DFT results

1. NiScSrAs2 in I-4m2: PET-OMat-S (machine-learned potential) C44 22.57 GPa, Hill-averaged Poisson ratio 0.320, longitudinal acoustic velocity (polycrystalline average) 3.981 km s⁻¹, transverse sound velocity vt of the polycrystalline aggregate 2.050 km s⁻¹, θD from the mean sound velocity 245.2 K
2. KLiIn2Se4 in I-4: PET-OMat-S (machine-learned potential) (remark: doubtful: it relaxed to a cell whose proportions differ from the given one's by over 8%) C44 11.24 GPa, Hill-averaged Poisson ratio 0.366, longitudinal acoustic velocity (polycrystalline average) 2.854 km s⁻¹, transverse sound velocity vt of the polycrystalline aggregate 1.312 km s⁻¹, θD from the mean sound velocity 139.1 K
3. In4BPSb4 in R3m: PET-OMAD-S (machine-learned potential) C44 18.90 GPa, Hill-averaged Poisson ratio 0.316, calculated Vickers hardness (empirical relation) 3.153 GPa, longitudinal acoustic velocity (polycrystalline average) 3.711 km s⁻¹, transverse sound velocity vt of the polycrystalline aggregate 1.925 km s⁻¹, θD from the mean sound velocity 208.5 K
4. Ga2Tl2S3Te in P3m1: MACE-MPA-0+D3(BJ) (machine-learned potential) C44 9.23 GPa, Hill-averaged Poisson ratio 0.285
5. Hf2TiGeC4 in P3m1: PET-MAD-S 1.6 (machine-learned potential) C44 50.37 GPa, Hill-averaged Poisson ratio 0.324, longitudinal acoustic velocity (polycrystalline average) 5.490 km s⁻¹, transverse sound velocity vt of the polycrystalline aggregate 2.799 km s⁻¹, θD from the mean sound velocity 384.9 K
6. Cd3BeMg2Te6 in P3m1: PET-OMat-S (machine-learned potential) C44 12.18 GPa, Hill-averaged Poisson ratio 0.338, longitudinal acoustic velocity (polycrystalline average) 3.366 km s⁻¹, transverse sound velocity vt of the polycrystalline aggregate 1.667 km s⁻¹, θD from the mean sound velocity 172.8 K
7. AlGaZnTa in I-4m2: MACE-MPA-0 (machine-learned potential) C44 90.83 GPa, Hill-averaged Poisson ratio 0.243, longitudinal acoustic velocity (polycrystalline average) 5.319 km s⁻¹, transverse sound velocity vt of the polycrystalline aggregate 3.099 km s⁻¹, θD from the mean sound velocity 411.4 K
8. Hg2Zn4SeTe5 in P3m1: Stillinger-Weber (force field) C44 17.15 GPa, Hill-averaged Poisson ratio 0.333, longitudinal acoustic velocity (polycrystalline average) 3.394 km s⁻¹, transverse sound velocity vt of the polycrystalline aggregate 1.700 km s⁻¹, θD from the mean sound velocity 184.5 K
9. InAg2Ca in Fm-3m: DFT-PBEsol C44 31.38 GPa, Hill-averaged Poisson ratio 0.356, longitudinal acoustic velocity (polycrystalline average) 3.541 km s⁻¹, transverse sound velocity vt of the polycrystalline aggregate 1.675 km s⁻¹, θD from the mean sound velocity 204.1 K
10. LaOs2Al2B in P4/mmm: PET-OMat-S (machine-learned potential) C44 75.36 GPa, Hill-averaged Poisson ratio 0.223, longitudinal acoustic velocity (polycrystalline average) 5.367 km s⁻¹, transverse sound velocity vt of the polycrystalline aggregate 3.205 km s⁻¹, θD from the mean sound velocity 411.0 K
11. Sr2SbBr in P4/mmm: MACE-MPA-0 (machine-learned potential) C44 13.17 GPa, Hill-averaged Poisson ratio 0.282, longitudinal acoustic velocity (polycrystalline average) 3.575 km s⁻¹, transverse sound velocity vt of the polycrystalline aggregate 1.968 km s⁻¹, θD from the mean sound velocity 197.3 K
12. In2RhPd in P4/mmm: PET-OMat-S (machine-learned potential) C44 57.53 GPa, Hill-averaged Poisson ratio 0.370, longitudinal acoustic velocity (polycrystalline average) 4.080 km s⁻¹, transverse sound velocity vt of the polycrystalline aggregate 1.853 km s⁻¹, θD from the mean sound velocity 239.5 K
13. GaZn2Ag in R3m: PET-MAD-S 1.6 (machine-learned potential) C44 27.03 GPa, Hill-averaged Poisson ratio 0.389, longitudinal acoustic velocity (polycrystalline average) 3.619 km s⁻¹, transverse sound velocity vt of the polycrystalline aggregate 1.543 km s⁻¹, θD from the mean sound velocity 207.1 K
14. GaCa2Sr in P4/mmm: PET-OMat-S (machine-learned potential) C44 14.80 GPa, Hill-averaged Poisson ratio 0.245, longitudinal acoustic velocity (polycrystalline average) 3.798 km s⁻¹, transverse sound velocity vt of the polycrystalline aggregate 2.208 km s⁻¹, θD from the mean sound velocity 221.2 K
15. Zn2Pt2LaBa in P-3m1: DFT-PBEsol C44 19.49 GPa, Hill-averaged Poisson ratio 0.399, longitudinal acoustic velocity (polycrystalline average) 3.077 km s⁻¹, transverse sound velocity vt of the polycrystalline aggregate 1.261 km s⁻¹, θD from the mean sound velocity 148.6 K
16. CaInVF6 in P312: PET-OMat-S (machine-learned potential) C44 9.67 GPa, Hill-averaged Poisson ratio 0.335, longitudinal acoustic velocity (polycrystalline average) 3.577 km s⁻¹, transverse sound velocity vt of the polycrystalline aggregate 1.781 km s⁻¹, θD from the mean sound velocity 224.5 K
17. Ga3CuPd2Mg3 in P-62m: PET-OMat-S (machine-learned potential) C44 46.81 GPa, Hill-averaged Poisson ratio 0.306, longitudinal acoustic velocity (polycrystalline average) 4.509 km s⁻¹, transverse sound velocity vt of the polycrystalline aggregate 2.383 km s⁻¹, θD from the mean sound velocity 312.2 K
18. In5P2As3 in I-4m2: DFT-PBEsol C44 37.72 GPa, Hill-averaged Poisson ratio 0.294, calculated Vickers hardness (empirical relation) 4.291 GPa, longitudinal acoustic velocity (polycrystalline average) 4.296 km s⁻¹, transverse sound velocity vt of the polycrystalline aggregate 2.319 km s⁻¹, θD from the mean sound velocity 256.7 K
19. VFePt2 in P4/mmm: PET-OMat-S (machine-learned potential) C44 120.8 GPa, Hill-averaged Poisson ratio 0.182, longitudinal acoustic velocity (polycrystalline average) 4.294 km s⁻¹, transverse sound velocity vt of the polycrystalline aggregate 2.677 km s⁻¹, θD from the mean sound velocity 364.8 K
20. Cs3SO4H in P-43m: vdW-DF2 C44 13.78 GPa, Hill-averaged Poisson ratio 0.298, longitudinal acoustic velocity (polycrystalline average) 3.505 km s⁻¹, transverse sound velocity vt of the polycrystalline aggregate 1.880 km s⁻¹, θD from the mean sound velocity 216.4 K
21. Al6RhTi in P4/mmm: PET-OMAD-S (machine-learned potential) C44 73.55 GPa, Hill-averaged Poisson ratio 0.283, longitudinal acoustic velocity (polycrystalline average) 6.593 km s⁻¹, transverse sound velocity vt of the polycrystalline aggregate 3.626 km s⁻¹, θD from the mean sound velocity 488.9 K
22. AgCo3NbTa in R3m: SevenNet-l3i5 (machine-learned potential) C44 25.97 GPa, Hill-averaged Poisson ratio 0.373, longitudinal acoustic velocity (polycrystalline average) 4.414 km s⁻¹, transverse sound velocity vt of the polycrystalline aggregate 1.986 km s⁻¹, θD from the mean sound velocity 274.8 K
23. AgZnCaSi2 in I-4m2: PET-OMAD-S (machine-learned potential) C44 53.67 GPa, Hill-averaged Poisson ratio 0.260, longitudinal acoustic velocity (polycrystalline average) 5.346 km s⁻¹, transverse sound velocity vt of the polycrystalline aggregate 3.044 km s⁻¹, θD from the mean sound velocity 384.6 K
24. Al4PAs3 in P-4m2: GFN1-xTB (tight binding) C44 40.28 GPa, Hill-averaged Poisson ratio 0.309, calculated Vickers hardness (empirical relation) 4.544 GPa, longitudinal acoustic velocity (polycrystalline average) 5.574 km s⁻¹, transverse sound velocity vt of the polycrystalline aggregate 2.932 km s⁻¹, θD from the mean sound velocity 350.7 K
25. ZnAu2Sb in R3m: MACE-MPA-0 (machine-learned potential) C44 35.10 GPa, Hill-averaged Poisson ratio 0.430
26. MoNbTa4C3 in P3m1: MACE-MPA-0 (machine-learned potential) C44 79.57 GPa, Hill-averaged Poisson ratio 0.324, longitudinal acoustic velocity (polycrystalline average) 5.684 km s⁻¹, transverse sound velocity vt of the polycrystalline aggregate 2.900 km s⁻¹, θD from the mean sound velocity 405.0 K
27. ScSe in P-6m2: PET-OMAD-S (machine-learned potential) C44 63.37 GPa, Hill-averaged Poisson ratio 0.221, longitudinal acoustic velocity (polycrystalline average) 5.562 km s⁻¹, transverse sound velocity vt of the polycrystalline aggregate 3.329 km s⁻¹, θD from the mean sound velocity 405.3 K
28. NbGaO4 in I-4: MACE-MPA-0+D3(BJ) (machine-learned potential) C44 1.19 GPa, Hill-averaged Poisson ratio 0.291, longitudinal acoustic velocity (polycrystalline average) 2.568 km s⁻¹, transverse sound velocity vt of the polycrystalline aggregate 1.394 km s⁻¹, θD from the mean sound velocity 163.9 K
29. MgTaCu2 in Fm-3m: DFT-r2SCAN C44 93.26 GPa, Hill-averaged Poisson ratio 0.302, longitudinal acoustic velocity (polycrystalline average) 4.930 km s⁻¹, transverse sound velocity vt of the polycrystalline aggregate 2.623 km s⁻¹, θD from the mean sound velocity 356.9 K
30. GeSi10C in P3m1: AM05 C44 56.70 GPa, Hill-averaged Poisson ratio 0.245, calculated Vickers hardness (empirical relation) 8.825 GPa, longitudinal acoustic velocity (polycrystalline average) 7.986 km s⁻¹, transverse sound velocity vt of the polycrystalline aggregate 4.640 km s⁻¹, θD from the mean sound velocity 578.2 K
31. Zr2Sn2PtS10 in P-3m1: PET-OMat-S+D3(BJ) (machine-learned potential) C44 12.89 GPa, Hill-averaged Poisson ratio 0.234
32. CoPt2Mo in P4/mmm: SevenNet-l3i5 (machine-learned potential) C44 126.7 GPa, Hill-averaged Poisson ratio 0.311, longitudinal acoustic velocity (polycrystalline average) 4.716 km s⁻¹, transverse sound velocity vt of the polycrystalline aggregate 2.472 km s⁻¹, θD from the mean sound velocity 338.6 K